## Fe4Ni (I4/m), (110) surface, 9.0 Å film
EAM (force field) results
surface formation energy: 1.75 J/m^2